| Crystal | Space group | System | Theory | Remark | Result |
|---|---|---|---|---|---|
| SnMoS4 | - | sheet, +3.2% biaxial strain in its plane | r2SCAN | - | strain-induced change in total energy 16.69 meV/atom; avg. in-plane σ2D (tension > 0) 2.248 N/m |
| tetragonal In5P4Sb | #119 | +1.5% uniaxial deformation along [001], cell otherwise fixed | PBEsol | - | strain-induced change in total energy 1.533 meV/atom; σ (uniaxial, tension positive) 1.231 GPa |
| tetragonal Pd7In | #139 | -4.5% strain applied along the [001] axis | PBEsol | doubtful | strain-induced change in total energy 7.543 meV/atom |
| AlAgF6 | R-3 | -3% uniaxial strain along [0001] | r2SCAN | - | strain-induced change in total energy 2.535 meV/atom; σ (uniaxial, tension positive) -1.966 GPa |
| trigonal In2Al4As5Bi | #156 | biaxial ε∥ = -0.75%, (0001) plane | MACE-MPA-0 (machine-learned potential) | - | strain-induced change in total energy 1.081 meV/atom; mean in-plane stress σ∥ (positive = tensile) -0.876 GPa |
| hexagonal Ba5Ga5Sn | #187 | biaxial ε∥ = +1.2%, (0001) plane | PET-OMAD-S (machine-learned potential) | - | strain-induced change in total energy 1.462 meV/atom; mean in-plane stress σ∥ (positive = tensile) 0.617 GPa |
| tetragonal WPt4 | #87 | biaxial ε∥ = -1.2%, (110) plane | PET-OMAD-S (machine-learned potential) | - | strain-induced change in total energy 5.454 meV/atom; mean in-plane stress σ∥ (positive = tensile) -4.970 GPa |
| Cs2UO2Cl4 | C2/m | +4.5% biaxial strain in the (010) plane, other dimensions held | r2SCAN | - | strain-induced change in total energy 10.74 meV/atom; mean in-plane stress σ∥ (positive = tensile) 1.112 GPa |
| monoclinic In4PbGe3Te4 | #6 | biaxial ε∥ = +1.5%, (001) plane | BEEF-vdW | - | strain-induced change in total energy 2.990 meV/atom; mean in-plane stress σ∥ (positive = tensile) 0.912 GPa |
| orthorhombic MgGeO3 | #61 | biaxial ε∥ = -1.5%, (001) plane | r2SCAN | - | strain-induced change in total energy 3.678 meV/atom; mean in-plane stress σ∥ (positive = tensile) -3.523 GPa |
| monoclinic Zn2GaAl | #12 | +2.4% (001) biaxial strain, out-of-plane dimension fixed | PET-MAD-S 1.6 (machine-learned potential) | - | strain-induced change in total energy 7.653 meV/atom; mean in-plane stress σ∥ (positive = tensile) 3.131 GPa |
| tetragonal CuAl8 | #139 | +2% (001) biaxial strain, out-of-plane dimension fixed | HSEsol | doubtful | strain-induced change in total energy 8.915 meV/atom |
| cubic BaZrF6 | #225 | biaxial ε∥ = -2.25%, (110) plane | PET-OMAD-S (machine-learned potential) | - | strain-induced change in total energy 5.294 meV/atom; mean in-plane stress σ∥ (positive = tensile) -1.638 GPa |
| hcp Al | P63/mmc | -0.8% uniaxial strain along [0001] | r2SCAN | doubtful: the k-mesh, or the interpolation on it, may be too coarse | strain-induced change in total energy 0.699 meV/atom; σ (uniaxial, tension positive) -1.728 GPa |
| Y3PSb2 | P-3m1 | +0.75% biaxial strain in the (0001) plane | PET-OMAD-S (machine-learned potential) | - | strain-induced change in total energy 0.944 meV/atom; mean in-plane stress σ∥ (positive = tensile) 0.772 GPa |
| tetragonal Ti5Te4 | #87 | +1.6% (100) biaxial strain, out-of-plane dimension fixed | PET-OMat-S (machine-learned potential) | - | strain-induced change in total energy 4.328 meV/atom; mean in-plane stress σ∥ (positive = tensile) 1.939 GPa |
| TiO2(B) | C2/m | +0.5% uniaxial strain along [100] | GFN1-xTB (tight binding) | - | strain-induced change in total energy 0.142 meV/atom; σ (uniaxial, tension positive) 0.849 GPa |
| CsKI2O6 | Pm | -0.75% biaxial strain in the (001) plane | MACE-MPA-0+D3(BJ) (machine-learned potential) | - | strain-induced change in total energy 0.432 meV/atom; mean in-plane stress σ∥ (positive = tensile) -0.490 GPa |
| orthorhombic perovskite SrZrO3 | #62 | +2.4% uniaxial deformation along [100], cell otherwise fixed | PET-OMAD-S (machine-learned potential) | - | strain-induced change in total energy 6.094 meV/atom; σ (uniaxial, tension positive) 5.852 GPa |
| Nb5Ge3 | I4/mcm | +1% biaxial strain in the (100) plane | PET-MAD-S 1.6 (machine-learned potential) | - | strain-induced change in total energy 3.681 meV/atom; mean in-plane stress σ∥ (positive = tensile) 3.491 GPa |
| ScTaO4 | P21 | +1.5% shear strain between [100] and [010] | r2SCAN | - | strain-induced change in total energy 1.133 meV/atom; τ_shear 2.179 GPa |
| triclinic CuAg3Zn2Si2S8 | #1 | -2% strain applied along the [010] axis | MACE-MPA-0+D3(BJ) (machine-learned potential) | - | strain-induced change in total energy 1.262 meV/atom; σ (uniaxial, tension positive) -1.003 GPa |
| tetragonal Ru4Pd4Ni | #139 | +1% strain applied along the [001] axis | MACE-MPA-0 (machine-learned potential) | - | strain-induced change in total energy 0.859 meV/atom; σ (uniaxial, tension positive) 1.924 GPa |
| orthorhombic BaNb2O6 | #51 | biaxial ε∥ = -1.2%, (001) plane | PET-OMat-S (machine-learned potential) | - | strain-induced change in total energy 4.058 meV/atom; mean in-plane stress σ∥ (positive = tensile) -3.741 GPa |
| tetragonal SrNiMnGe2 | #119 | biaxial ε∥ = -1%, (110) plane | MACE-MPA-0 (machine-learned potential) | - | strain-induced change in total energy 1.499 meV/atom; mean in-plane stress σ∥ (positive = tensile) -1.308 GPa |
| tetragonal IrCu2Ni | #139 | biaxial ε∥ = -0.8%, (100) plane | PET-OMat-S (machine-learned potential) | - | strain-induced change in total energy 0.725 meV/atom; mean in-plane stress σ∥ (positive = tensile) -1.221 GPa |
| rhombohedral Sc2Pd4ZnIn | #166 | biaxial ε∥ = +1.5%, (11-20) plane | PET-OMAD-S (machine-learned potential) | - | strain-induced change in total energy 4.116 meV/atom; mean in-plane stress σ∥ (positive = tensile) 2.612 GPa |
| tetragonal Mo8Cr | #139 | biaxial ε∥ = +2%, (001) plane | r2SCAN | doubtful | strain-induced change in total energy 20.32 meV/atom |
| tetragonal Au4Cu3In | #139 | +0.8% strain applied along the [100] axis | r2SCAN | doubtful | strain-induced change in total energy -0.099 meV/atom |
| tetragonal Fe4CoNi15 | #123 | -1% strain applied along the [110] axis | SevenNet-l3i5 (machine-learned potential) | - | strain-induced change in total energy 0.819 meV/atom; σ (uniaxial, tension positive) -2.429 GPa |
| monoclinic Nb3TaVN5 | #8 | biaxial ε∥ = +2%, (001) plane | PBEsol | - | strain-induced change in total energy 16.96 meV/atom; mean in-plane stress σ∥ (positive = tensile) 13.11 GPa |
| cubic KNbO3 | #221 | -1% strain applied along the [001] axis | LDA | - | strain-induced change in total energy 1.711 meV/atom; σ (uniaxial, tension positive) -4.505 GPa |